Computed values

Task: estimate the DFT-LDA result for the (100) surface of YAgSi (Pnma) (14.1 Å film).
Answer: average DOS within approximately ±0.2 eV of the Fermi level 0.372 states/eV per atom

Q: What does r2SCAN+SOC give for Nb₈W(110) (#139) (20.8-Å-thick slab)?
A: The average DOS within approximately ±0.2 eV of the Fermi level is 1.239 states/eV per atom.

Task: estimate the HSE06 hybrid DFT result for Pd₈Cu₂In(100) (#12) (6.6-Å-thick slab).
Answer: average DOS within approximately ±0.2 eV of the Fermi level 0.420 states/eV per atom

Q: What does HSE06 hybrid DFT give for the (10-10) surface of Eu2PBr (R-3m) (7.3 Å film)?
A: The average DOS within approximately ±0.2 eV of the Fermi level is 0.167 states/eV per atom, the spin polarization ratio near the Fermi energy is 100 % and the largest local magnetic moment (spin contribution) is 7.000 Bohr magnetons.

Task: estimate the HSE06 hybrid DFT result for ZrNb2C3 (Immm).
Answer: average DOS within approximately ±0.2 eV of the Fermi level 0.258 states/eV per atom

Task: estimate the HSE06 hybrid DFT result for Pd₅Ag₄(100) (#139) (12.6-Å-thick slab).
Answer: average DOS within approximately ±0.2 eV of the Fermi level 0.381 states/eV per atom

Task: estimate the r2SCAN meta-GGA result for the (110) surface of TiRu2Si (Fm-3m) (14.7 Å film).
Answer: average DOS within approximately ±0.2 eV of the Fermi level 0.279 states/eV per atom

Q: What does r2SCAN meta-GGA give for YGe (#141)?
A: The average DOS within approximately ±0.2 eV of the Fermi level is 0.661 states/eV per atom.